{"compound": "InOBr", "space_group": "Pmmn, no. 59", "method": "PBE+D3(BJ)", "lowest ω_opt(Γ) (< 0 if imaginary) [cm^-1]": 49.51, "average high-frequency dielectric constant": 4.205, "long-wavelength refractive index n_∞ averaged over polarisation directions": 2.050}
{"compound": "TiSiN2O", "space_group": "Cc, no. 9", "method": "PBE", "lowest ω_opt(Γ) (< 0 if imaginary) [cm^-1]": 144.5, "average high-frequency dielectric constant": 4.816, "long-wavelength refractive index n_∞ averaged over polarisation directions": 2.195}
{"compound": "K3NaS2O8", "space_group": "P-3m1, no. 164", "system": "+2.4% biaxial strain in the (10-10) plane", "method": "PBEsol", "lowest ω_opt(Γ) (< 0 if imaginary) [cm^-1]": 41.48, "average high-frequency dielectric constant": 2.334, "long-wavelength refractive index n_∞ averaged over polarisation directions": 1.528, "expt.": "unstrained K3NaS2O8 (aphthitalite, P-3m1): refractive index 1.498 (at 589 nm, along c)"}
{"compound": "InSe", "system": "2D form, +3% biaxial strain in its plane", "method": "LDA", "lowest ω_opt(Γ) (< 0 if imaginary) [cm^-1]": 36.83}
{"compound": "ThPdSn", "space_group": "F-43m", "system": "on the lattice of ThNiSn", "method": "PBEsol", "lowest ω_opt(Γ) (< 0 if imaginary) [cm^-1]": 162.6}
{"compound": "Ga2SeTe2", "system": "2D form, on the lattice of Sb2SeTe2", "method": "LDA", "lowest ω_opt(Γ) (< 0 if imaginary) [cm^-1]": -133.6}
{"compound": "HfS2", "space_group": "Fd-3m, no. 227", "method": "PBE", "lowest ω_opt(Γ) (< 0 if imaginary) [cm^-1]": 48.47}
{"compound": "WZ GaAs", "method": "r2SCAN+rVV10", "lowest ω_opt(Γ) (< 0 if imaginary) [cm^-1]": 59.15}
{"compound": "ordered W0.25Mo0.75", "space_group": "Cmmm, no. 65", "system": "-4.5% uniaxial strain along [010]", "method": "PBEsol", "lowest ω_opt(Γ) (< 0 if imaginary) [cm^-1]": 94.66}
{"compound": "BaMg2Bi2", "space_group": "P-3m1, no. 164", "system": "+1.5% biaxial strain in the (0001) plane", "method": "PET-OMAD-S+D3(BJ) (machine-learned potential)", "lowest ω_opt(Γ) (< 0 if imaginary) [cm^-1]": 53.08}
{"compound": "ordered AlP0.5As0.5", "space_group": "P3m1, no. 156", "system": "+2% uniaxial strain along [0001]", "method": "LDA", "lowest ω_opt(Γ) (< 0 if imaginary) [cm^-1]": 50.70, "average high-frequency dielectric constant": 8.923}
{"compound": "SnSi3", "space_group": "R3m", "system": "on the lattice of GeSi3", "method": "PBE", "lowest ω_opt(Γ) (< 0 if imaginary) [cm^-1]": 49.14}
{"compound": "CoCO3", "space_group": "R-3c, no. 167", "system": "-1.5% uniaxial strain along [0001]", "method": "CHGNet 0.3.0 (machine-learned potential)", "lowest ω_opt(Γ) (< 0 if imaginary) [cm^-1]": 78.22}
{"compound": "ordered Ta0.5Nb0.5Te4", "space_group": "P422, no. 89", "method": "PBEsol", "lowest ω_opt(Γ) (< 0 if imaginary) [cm^-1]": 50.20}
{"compound": "CuAu-ordered GaAs0.5Sb0.5", "space_group": "P-4m2, no. 115", "method": "PET-OMat-S (machine-learned potential)", "lowest ω_opt(Γ) (< 0 if imaginary) [cm^-1]": 64.63}
{"compound": "Mg2ZnS2Se", "space_group": "Cm", "method": "PET-MAD-S 1.6 (machine-learned potential)", "lowest ω_opt(Γ) (< 0 if imaginary) [cm^-1]": 82.46}
{"compound": "half-Heusler ZrCoBi", "system": "+1.5% uniaxial strain along [110], other dimensions held", "method": "LDA", "lowest ω_opt(Γ) (< 0 if imaginary) [cm^-1]": 176.8}
{"compound": "HfSSe", "space_group": "C2/m", "system": "at 4.5 GPa", "method": "r2SCAN+rVV10", "lowest ω_opt(Γ) (< 0 if imaginary) [cm^-1]": 60.81}
{"compound": "anti-CdI2-type Ti2O", "system": "-1.5% biaxial strain in the (0001) plane", "method": "PBE", "lowest ω_opt(Γ) (< 0 if imaginary) [cm^-1]": 164.3}
{"compound": "ZnSnO3", "space_group": "Cm", "method": "SevenNet-l3i5 (machine-learned potential)", "lowest ω_opt(Γ) (< 0 if imaginary) [cm^-1]": 64.64}
{"compound": "GeBi2Ga2Te7", "space_group": "P-3m1, no. 164", "method": "rVV10", "lowest ω_opt(Γ) (< 0 if imaginary) [cm^-1]": -72.66}
{"compound": "BP", "space_group": "P63/mmc, no. 194", "method": "GFN1-xTB (tight binding)", "lowest ω_opt(Γ) (< 0 if imaginary) [cm^-1]": -260.1}
{"compound": "SrCa2F6", "space_group": "P-3m1, no. 164", "method": "SevenNet-l3i5 (machine-learned potential)", "lowest ω_opt(Γ) (< 0 if imaginary) [cm^-1]": 89.82}
{"compound": "WMoS2Se2", "space_group": "P-6m2, no. 187", "method": "GFN1-xTB (tight binding)", "remark": "doubtful: it relaxed to a cell whose proportions differ from the given one's by over 8%", "lowest ω_opt(Γ) (< 0 if imaginary) [cm^-1]": 24.59}